First-principles data

At the HSE06 ΔSCF on r²SCAN+rVV10 geometries level, a surface Zr atom (bonded to 6 O, and to O of the adsorbate; 1.3 Å below the adsorbate-free surface's top heavy atom) beside intact adsorbed H2O on ZrO2(-111) (monoclinic, clean surface) (adsorbate coverage of 0.75 per nm²) (remark: its lab check passed, but had no case like this; its calibration, in a metal, may not carry over; at best metastable, as a reacted form is lower; less sure for a transition metal in a compound) shows a core-level Zr 3d5/2 binding energy (from the vacuum level of the adsorbate-free surface, calibrated to one measured line) of 186.86 eV.